Calculated properties

InB3As2Sb2 [R3m] by PET-MAD-S 1.6 (machine-learned potential) → Voigt–Reuss–Hill shear modulus 52.74 GPa, isotropic Young's modulus in the Voigt–Reuss–Hill (VRH) scheme 131.8 GPa, elastic stiffness constant C11 159.4 GPa, elastic stiffness constant C12 41.00 GPa, elastic stiffness constant C13 45.60 GPa, elastic stiffness constant C33 214.4 GPa
BaYSe2F [P4/mmm], -3% biaxial strain in the (001) plane, other dimensions held by DFT (r2SCAN) → ε(0) 22.7